HSE06 predicts that C$_{14}$H$_{20}$N$_6$NiS$_4$ [No. 2] has a calculated direct gap E$_g$^dir of 2.22 eV and a calculated fundamental gap including spin–orbit effects of 2.09 eV.
r2SCAN+rVV10 predicts that CaIn$_2$Bi$_3$ [No. 15] has a volume of 29.1 Å³/atom.